[DFT-r2SCAN] K3AgNp2O9 (P-3m1): minimum neptunium–oxygen bond distance d_min = 1.93 angstrom, minimum silver–oxygen bond distance d_min = 2.35 angstrom, minimum potassium–oxygen bond distance d_min = 2.98 angstrom
[DFT-r2SCAN] LaPt2GaAl (P4/nmm): minimum platinum–gallium bond distance d_min = 2.54 angstrom, minimum platinum–aluminum bond distance d_min = 2.55 angstrom, minimum lanthanum–gallium bond distance d_min = 3.29 angstrom
[DFT-r2SCAN] Sn2AlMgSr (I-4m2, tetragonal): minimum aluminum–tin bond distance d_min = 2.86 angstrom, minimum magnesium–tin bond distance d_min = 2.86 angstrom, minimum strontium–tin bond distance d_min = 3.56 angstrom
[r2SCAN+rVV10] C15H12ClF2N3O3 (P-1, triclinic): minimum carbon–hydrogen bond distance d_min = 1.08 angstrom, minimum carbon–oxygen bond distance d_min = 1.22 angstrom, minimum carbon–nitrogen bond distance d_min = 1.31 angstrom, minimum carbon–fluorine bond distance d_min = 1.34 angstrom, nearest-neighbour spacing d(C–C) = 1.37 angstrom, minimum carbon–chlorine bond distance d_min = 1.79 angstrom
[DFT-r2SCAN] Al2FeZr3Hf3 (P-62m, hexagonal): minimum zirconium–iron bond distance d_min = 2.59 angstrom, minimum hafnium–aluminum bond distance d_min = 2.94 angstrom
[r2SCAN+rVV10] C17H15BF2N2O2 (P-1, triclinic): minimum carbon–hydrogen bond distance d_min = 1.08 angstrom, minimum carbon–nitrogen bond distance d_min = 1.31 angstrom, minimum carbon–oxygen bond distance d_min = 1.32 angstrom, nearest-neighbour spacing d(C–C) = 1.36 angstrom, minimum boron–fluorine bond distance d_min = 1.38 angstrom
[DFT-r2SCAN] PdFeLaSb2 (P2_1/m, monoclinic): minimum iron–antimony bond distance d_min = 2.54 angstrom, minimum palladium–antimony bond distance d_min = 2.70 angstrom, minimum lanthanum–palladium bond distance d_min = 3.21 angstrom
[DFT-r2SCAN] CoTl3K3O8 (R-3m, rhombohedral): minimum cobalt–oxygen bond distance d_min = 1.92 angstrom, minimum thallium–oxygen bond distance d_min = 2.26 angstrom, minimum potassium–oxygen bond distance d_min = 2.67 angstrom
[DFT-r2SCAN] ordered Mg0.25Zn0.75 (P6_3/mmc, hexagonal): nearest-neighbour spacing d(Zn–Zn) = 2.70 angstrom, minimum magnesium–zinc bond distance d_min = 2.78 angstrom
[r2SCAN+U] Mn2Co3Li7O12 (C2/m, monoclinic): minimum manganese–oxygen bond distance d_min = 1.90 angstrom, minimum cobalt–oxygen bond distance d_min = 1.92 angstrom, minimum lithium–oxygen bond distance d_min = 2.02 angstrom
[DFT-r2SCAN] Sn2La5 (C2/c, monoclinic): nearest-neighbour spacing d(La–La) = 3.27 angstrom, minimum lanthanum–tin bond distance d_min = 3.28 angstrom
[r2SCAN+rVV10] C14H32MgN10O16 (P-1, triclinic): minimum oxygen–hydrogen bond distance d_min = 0.97 angstrom, minimum nitrogen–hydrogen bond distance d_min = 1.01 angstrom, minimum carbon–hydrogen bond distance d_min = 1.09 angstrom, minimum carbon–oxygen bond distance d_min = 1.23 angstrom, minimum oxygen–nitrogen bond distance d_min = 1.27 angstrom, minimum carbon–nitrogen bond distance d_min = 1.32 angstrom
[DFT-r2SCAN] PdAs2O6 (Pmna): minimum arsenic–oxygen bond distance d_min = 1.66 angstrom, minimum palladium–oxygen bond distance d_min = 2.01 angstrom
[DFT-r2SCAN] Zr2CrNa2Se6 (C2/m, monoclinic): minimum chromium–selenium bond distance d_min = 2.60 angstrom, minimum zirconium–selenium bond distance d_min = 2.67 angstrom, minimum sodium–selenium bond distance d_min = 2.97 angstrom
[DFT-r2SCAN] Sc2Zr (R32): minimum scandium–zirconium bond distance d_min = 3.19 angstrom, nearest-neighbour spacing d(Sc–Sc) = 3.22 angstrom
[DFT-r2SCAN] UPb2SrO8 (Cmmm, orthorhombic): minimum uranium–oxygen bond distance d_min = 2.00 angstrom, minimum lead–oxygen bond distance d_min = 2.17 angstrom, minimum strontium–oxygen bond distance d_min = 2.39 angstrom
[DFT-r2SCAN] InTaCo2 (Fm-3m, cubic): minimum cobalt–indium bond distance d_min = 2.65 angstrom, minimum cobalt–tantalum bond distance d_min = 2.65 angstrom
[DFT-r2SCAN] SnAuCe (P6_3mc, hexagonal): minimum gold–tin bond distance d_min = 2.83 angstrom, minimum cerium–gold bond distance d_min = 3.12 angstrom
[DFT-r2SCAN] Pt4Ca2Ge3P (P-4m2, tetragonal): minimum platinum–germanium bond distance d_min = 2.46 angstrom, minimum platinum–phosphorus bond distance d_min = 2.46 angstrom, minimum calcium–germanium bond distance d_min = 3.21 angstrom
[DFT-r2SCAN] CuBaP (P6_3/mmc, hexagonal): minimum copper–phosphorus bond distance d_min = 2.41 angstrom, minimum barium–copper bond distance d_min = 3.34 angstrom, minimum barium–phosphorus bond distance d_min = 3.34 angstrom
[DFT-r2SCAN] Al4Ru5Ge (P4/mmm, tetragonal): minimum ruthenium–aluminum bond distance d_min = 2.56 angstrom, minimum ruthenium–germanium bond distance d_min = 2.56 angstrom
[DFT-r2SCAN] Pd2Zr6O (P2_1/c, monoclinic): minimum zirconium–oxygen bond distance d_min = 2.25 angstrom, minimum zirconium–palladium bond distance d_min = 2.67 angstrom
[DFT-r2SCAN] ordered KNa0.5Li0.5S (Ibam, orthorhombic): minimum lithium–sulfur bond distance d_min = 2.58 angstrom, minimum sodium–sulfur bond distance d_min = 2.74 angstrom, minimum potassium–sulfur bond distance d_min = 3.19 angstrom
[DFT-r2SCAN] Sn4PtBa (Cmcm, orthorhombic): minimum platinum–tin bond distance d_min = 2.68 angstrom, nearest-neighbour spacing d(Sn–Sn) = 3.09 angstrom, minimum barium–tin bond distance d_min = 3.45 angstrom
[DFT-r2SCAN] Ir5Co4 (I4/mmm, tetragonal): nearest-neighbour spacing d(Co–Co) = 2.59 angstrom, minimum cobalt–iridium bond distance d_min = 2.61 angstrom
[r2SCAN+rVV10] InLa5S4 (I4/m, tetragonal): minimum lanthanum–sulfur bond distance d_min = 2.92 angstrom, minimum lanthanum–indium bond distance d_min = 3.00 angstrom
[DFT-r2SCAN] OsTcWSc (F-43m, cubic): minimum scandium–osmium bond distance d_min = 2.72 angstrom, minimum scandium–technetium bond distance d_min = 2.72 angstrom, minimum tungsten–technetium bond distance d_min = 2.72 angstrom
[r2SCAN+U] UAg2Rb3Cl9 (C2/m, monoclinic): minimum silver–chlorine bond distance d_min = 2.60 angstrom, minimum uranium–chlorine bond distance d_min = 2.62 angstrom, minimum rubidium–chlorine bond distance d_min = 3.28 angstrom
[r2SCAN+U] Ag2MnB2O6 (R-3, rhombohedral): minimum boron–oxygen bond distance d_min = 1.38 angstrom, minimum manganese–oxygen bond distance d_min = 1.91 angstrom, minimum silver–oxygen bond distance d_min = 2.38 angstrom
[DFT-r2SCAN] AlIrMn2 (F-43m, cubic): minimum manganese–aluminum bond distance d_min = 2.62 angstrom, minimum manganese–iridium bond distance d_min = 2.62 angstrom, nearest-neighbour spacing d(Mn–Mn) = 2.62 angstrom
[DFT-r2SCAN] AlTi6Ge (P-6m2, hexagonal): nearest-neighbour spacing d(Ti–Ti) = 2.77 angstrom, minimum titanium–germanium bond distance d_min = 2.80 angstrom, minimum titanium–aluminum bond distance d_min = 2.81 angstrom
[DFT-r2SCAN] Ga4La5 (C2/m, monoclinic): nearest-neighbour spacing d(Ga–Ga) = 2.61 angstrom, minimum lanthanum–gallium bond distance d_min = 3.16 angstrom